Computed values

1. HfMg2N4Ti in P2/m, +1.5% uniaxial deformation along [001]: DFT-HSE06 volume per atom 10 Å³ per atom
2. YHfCu4Al2 in P-6m2: DFT-r2SCAN ρ(300 K) 20 micro-ohm cm
3. hcp ruthenium metal in P63/mmc: DFT (LDA) (remark: without LO-TO splitting) top zone-centre optical mode 270 cm^-1
4. A15 AlMo3: AM05 density of states within about 0.2 eV of the Fermi energy 0.446 states/eV per atom
5. In4Pb in C2/m: DFT-r2SCAN unit cell dimension a 5.644 Å, b-axis length 3.513 Å, lattice parameter c 13.84 Å, mass density 8.065 g/cm3, avg. NN distance rNN 3.262 Å, average bond length from Pb to its 12 closest atoms 3.454 Å
6. AgTiZr in P4/mmm: SevenNet-l3i5 (machine-learned potential) elastic modulus C44 55.70 GPa, Hill-averaged Poisson ratio 0.379, aggregate compressional wave velocity VP 4.609 km s⁻¹, transverse acoustic velocity vT in polycrystalline form 2.036 km s⁻¹, θD from the mean sound velocity 254.9 K
7. Al3GaN3P in Pm: DFT-r2SCAN volume per atom 13 Å³ per atom
8. Zr3Ge in Pm-3m: PET-MAD-S 1.6 (machine-learned potential) ΔEf -0.5 eV atom⁻¹